Calculated properties

formula, functional, remark, result
pseudomorphic Al/c-TaN(100) with a clean substrate surface, rev-vdW-DF2, "the same calculation in r2SCAN+rVV10 missed its lab check on wetting; depends on the slab's thickness, as the crystal is unstable; includes a change of the substrate itself; a soft, vacancy-free slab, unlike the real crystal", "energy cost per atom of growing monolayer 2 from strain-free bulk metal 0.09 eV; change in surface energy on adding the first monolayer, relative to the bulk metal 0.03 J/m²"
pseudomorphic Re/c-TaN(100) with a clean substrate surface, rev-vdW-DF2, "the same calculation in r2SCAN+rVV10 missed its lab check on wetting; depends on the slab's thickness, as the crystal is unstable; includes a change of the substrate itself; a soft, vacancy-free slab, unlike the real crystal", energy cost per atom of growing monolayer 2 from strain-free bulk metal -0.57 eV